DFT results

trigonal lanthanum lutetium oxide (LaLuO$_{3}$) (P3m1), -0.8% biaxial strain parallel to (11-20) by vdW-DF-C09 → harmonic average of the effective mass of holes over crystal directions 1.082 mₑ
monoclinic C$_{2}$HgN$_{2}$Se$_{2}$ (P2$_{1}$/c) by TASK (remark: doubtful) → harmonic average of the effective mass of holes over crystal directions 1.374 mₑ
monoclinic cesium titanium oxide (Cs$_{4}$TiO$_{4}$) (C2/m) by LDA (remark: doubtful) → harmonic average of the effective mass of holes over crystal directions 5.478 mₑ
trigonal Hf$_{2}$SnS$_{2}$Se$_{4}$ (P3m1) by GLLB-SC → harmonic average of the effective mass of holes over crystal directions 0.313 mₑ